Computed values

At the r²SCAN level, the (100) surface of TiVAs (space group P4/nmm) (8.9 Å film) shows a work function of 3.97 eV.

At the GGA-PBEsol level, the (101) surface of Sm2Ti2O5S2 (space group I4/mmm) (3.7 Å film) shows a work function of 5.06 eV.

According to r²SCAN, a slab cut parallel to the (0001) plane of Ni2 Sn3 (≈11-Å-thick layer) has a work function of 4.03 eV.

At the GGA-PBEsol level, the (110) face of tetragonal Au2 Ni1 Zn3 (space group P4/mmm) (film thickness 8.5 Å) shows a work function of 4.92 eV.

At the GGA-PBEsol level, a slab cut parallel to the (100) plane of Pd1 Pt1 Zn4 (film thickness ~8 Å, plane indexed on the ordered lattice, Mg replacing the outermost Zn atoms) shows a work function of 3.11 eV.

According to r²SCAN, the (001) surface of TiTaO4 (space group P2/c) (7.5 Å film) has a work function of 3.83 eV.

According to r2SCAN+rVV10, the (110) surface of Ni3AgAl4 (space group P4/mmm) (6.1 Å film) has a work function of 4.84 eV.

According to GGA-PBEsol, a slab cut parallel to the (001) plane of Ba3 Sr1 (~14 Å thick ({110} of the parent cubic lattice), outermost Ba replaced by Hg) has a work function of 2.75 eV.

At the GGA-PBEsol level, the (100) face of tetragonal Al1 Sc2 Zn2 (space group P4/mbm) (film thickness 10.1 Å) shows a work function of 3.42 eV.

According to GGA-PBEsol, the (0001) face of hexagonal Cu3 Ga3 Rh1 (space group P6$_{3}$/m) (film thickness 10.3 Å) has a work function of 4.73 eV.

At the GGA-PBEsol level, the (110) face of orthorhombic S4 Sn1 V1 (space group Imma) (film thickness 9.8 Å) shows a work function of 5.61 eV.

According to GGA-PBEsol, a slab cut parallel to the (11-20) plane of Au1 Co1 In2 Sb2 (film thickness ~9 Å, plane indexed on the ordered lattice, Sn replacing the outermost In atoms) has a work function of 4.59 eV.

According to GGA-PBEsol, the (101) surface of HfTaC2 (space group P4/nmm) (9.0 Å film) has a work function of 4.27 eV.

According to HSE, a slab cut parallel to the (101) plane of Ga3 Zr5 (roughly 7 Å in thickness, outermost Ga sites occupied by In) has a work function of 3.85 eV.

At the SCAN+rVV10 level, the (110) surface of AgIn4 (space group I4/mmm) (4.6 Å film) shows a work function of 4.13 eV.

At the r²SCAN level, the (001) face of orthorhombic Au1 In5 Pd6 (space group Immm) (film thickness 13.6 Å) shows a work function of 4.54 eV.